Calculated properties

Crystal & Symmetry & Method & Density [g/cm3] & Energy above the convex hull of competing phases [meV per atom] & E_coh per atom [eV per atom] \\
\hline
ordered BeSe0.8S0.2 & P3m1 & r2SCAN+rVV10 & 3.95 & 11 & 4.32 \\